First-principles data

Ta4FePt [P4/mcc] | r²SCAN | worst-axis ρ_0λ 18.7 ×10⁻¹⁶ Ω m² | degree of transport spin polarisation 23 %
CsCdAlF6 [Imma] | r²SCAN | electron effective mass along [010] 0.56 m0 | electron effective mass along the a axis 0.64 m0 | electron effective mass along c 0.65 m0
Na3Ni(CO3)(PO4) [P21/m] | r2SCAN+U | electric field gradient (EFG) V_zz at nickel nuclei 2.62 ×10²¹ V/m² | EFG asymmetry (Ni) 0.32 | Ni quadrupolar coupling magnitude 10.3 MHz | highest pure quadrupole resonance frequency of nickel 5.23 MHz | electric field gradient (EFG) V_zz at carbon nuclei 3.00 ×10²¹ V/m² | EFG asymmetry (C) 0.06
Y3RuZn2 [Cmmm] | r²SCAN | Y 4d projected DOS at the Fermi level (states/eV per Y atom) 0.71 | Ru 4d projected DOS at the Fermi level (states/eV per Ru atom) 0.42 | Zn 3d projected DOS at the Fermi level (states/eV per Zn atom) 0.014